Calculated properties

## a-SiO2 terminated by OH at an areal density of 4.1 nm⁻², band of the O-H stretch of OH bonded to Si (one mode per cell) at the reacting site after the step O-H* + O-Hf(NEtMe)3* → (O)2Hf(NEtMe)2* + HNEtMe (earlier: Hf(NEtMe)4 binds at O-H and loses NEtMe as HNEtMe), lateral cell size 1.5 nm²
rev-vdW-DF2 results
remark: not checked against measurements; one small patch, and a learned potential made the glass; the product may have lower forms
out-of-plane IR intensity per cell: 0.9 km/mol

## Si(100)-(2×1), with one NH2 and one H on each dimer, and every NH2 on the same side of the row, band of the bend of SiH bonded to three Si (6 modes per cell) at the reacting site before the step N-H* + HfCl4 → N-HfCl3* + HCl, 1.2 nm² cell
DFT (PBEsol) results
remark: not checked against measurements
out-of-plane IR intensity per cell: 0.8 km/mol